Computed values

Crystal	Space group	System	Method	Remark	Magnetic moment [μ_B/atom]
MnFe5	P2/m	(100)-oriented surface, 9.6 Å film	DFT-r2SCAN	-	2.40
MnNiZn2	P4/mmm	(110) surface, 7.4 Å film	DFT-PBE	-	0.72
PdNi	R-3m	(11-20)-oriented surface, 6.6 Å film	DFT-PBEsol	-	0.56
Pr2Co2I	P63/mmc	-	DFT-PBE	-	0.89
Co	Fm-3m	(111) surface, 4.0 Å film	DFT-PBEsol	-	1.68
Co2PtNi	Cmmm	-	revPBE	-	1.12
MgRuO3	R3c	-	DFT-HSE06	-	0.40
Ti2TaVO8	P1	-	r2SCAN+D3(BJ)-ATM	-	0.17
RhCo	-	film with its surfaces parallel to the (001) planes, about 8 Å thick ({10-11} on the underlying hexagonal axes), with Ni for the outermost Co	DFT-PBE	-	0.96
manganese dioxide	-	film with its surfaces parallel to the (100) planes, about 9 Å thick	DFT-PBEsol	not the ground state	1.00
Fe5Co2Pd3	P4/mmm	-	DFT-PBE	-	1.88
Ta2TiVSe8	C2/m	-	DFT-r2SCAN	-	0.22